First-principles data

| Crystal | Symmetry | Case | observed | Theory | Result |
|---|---|---|---|---|---|
| CaZn₂AlSi | I4̄m2, no. 119 | - | - | DFT (PBEsol) | cell volume per atom 17.8 A^3/atom |
| In₄PAsSb₂ | P3m1, no. 156 | - | - | r2SCAN+D3(BJ)-ATM | cell volume per atom 30.7 A^3/atom |
| rock-salt InP | Fm-3m | - | InP (F-43m): density 4.78 g/cm³ (single crystal, 298 K) | r2SCAN meta-GGA | unit cell dimension a 5.495 Å; calculated density 5.837 g/cm³; mean distance to the closest neighbouring atom 2.747 Å |
| BeMg₄S₄Te | R3m, no. 160 | - | - | PET-OMAD-S (machine-learned potential) | cell volume per atom 22.6 A^3/atom |
| SrPd₄Ag | F4̄3m, no. 216 | - | - | HSE06 hybrid DFT | cell volume per atom 18.6 A^3/atom |
| In₂Ga₃P₃Bi₂ | R3m, no. 160 | using the In₂Ga₃As₃Bi₂ cell parameters | - | PET-MAD-S 1.6 (machine-learned potential) | lowest ω_opt(Γ) (< 0 if imaginary) 29.32 cm⁻¹ |
| TiIr₆Rh | Fm3̄m, no. 225 | - | - | r2SCAN meta-GGA | ΔEf -0.40 eV per atom |
| Al₃InP₂Sb₂ | Cm, no. 8 | - | - | OFR2 | mixing energy relative to Al₂PSb and In₂PSb in the Cm structure 14.75 meV atom⁻¹ |